Na4(BH4)3Br (I-42m) was studied in r2SCAN+rVV10, where its shear modulus G equals 14 GPa and its E equals 36 GPa.
CaMg3Cd4Ge8N16 (No. 1) was studied in HSE06+D3, where its mean atomic volume equals 12.3 Å3/atom.
Rb4Tl2PbHg8CdS16 (No. 22) was studied in DFT (r2SCAN), where its magnetic moment per atom equals 0.00 μ_B/atom.
Within hybrid DFT (HSE06), SrCa(SO4)2 (Amm2) is found to have a theoretical lowest direct bandgap of 8.30 eV.
ordered Mg0.5Hg0.5Te (No. 156) was studied in r2SCAN+rVV10, where its mean atomic volume equals 34.1 Å3/atom.
ordered Zn2Ga0.5Al2.5Se6 (No. 1) was studied in r2SCAN+rVV10, where its magnetic moment per atom equals 0.00 μ_B/atom.
WO2(SO4) (No. 14) was studied in HSE06+D3, where its theoretical E_g equals 3.83 eV.
CsKPtTe3 (No. 2) was studied in hybrid DFT (HSE06), where its theoretical E_g equals 1.38 eV.
InGaO3 II was studied in DFT (r2SCAN), where its magnetic moment per atom equals 0.00 μ_B/atom.
ordered In0.75Al0.25N (No. 121) was studied in r2SCAN+rVV10, where its bulk modulus equals 160 GPa.
Within DFT (r2SCAN), a (110) slab of L12 YPt3 is found to have a surface energy σ of 1.87 J/m2.
Ag2HgGeSe4 (No. 82) was studied in r2SCAN+rVV10, where its theoretical E_g equals 0.23 eV.